DFT results

We ran r2SCAN+rVV10 on Cs2BeHfS4 in Fddd and found that its enthalpy of formation is -1.56 eV atom⁻¹.
When RuIr8 in I4/mmm is calculated with DFT (r2SCAN), the enthalpy of formation is -0.03 eV atom⁻¹.
When Ce6AmO12 in R-3 is calculated with r2SCAN+U, the enthalpy of formation is -3.74 eV atom⁻¹.
When K7CaY2B15O30 in R32 is calculated with DFT (r2SCAN), the enthalpy of formation is -2.74 eV atom⁻¹.
When Sr4RhAg3 in Pmm2 is calculated with DFT (r2SCAN), the enthalpy of formation is -0.26 eV atom⁻¹.
When KZnFeF6 in Imma is calculated with r2SCAN+U, the enthalpy of formation is -2.73 eV atom⁻¹.
We ran r2SCAN+rVV10 on Sr3Sb2 in Pnma and found that its enthalpy of formation is -1.26 eV atom⁻¹.
We ran r2SCAN+rVV10 on ZrNAt in Pmmn and found that its enthalpy of formation is -1.53 eV atom⁻¹.
When ZrPdSb in Pnma is calculated with DFT (r2SCAN), the enthalpy of formation is -0.80 eV atom⁻¹.
When Ta2WGe6 in C222 is calculated with DFT (r2SCAN), the enthalpy of formation is -0.06 eV atom⁻¹.
When Zr2B in Cmcm is calculated with DFT (r2SCAN), the enthalpy of formation is -0.45 eV atom⁻¹.
We ran DFT (r2SCAN) on BaPd4B in Pnma and found that its enthalpy of formation is -0.52 eV atom⁻¹.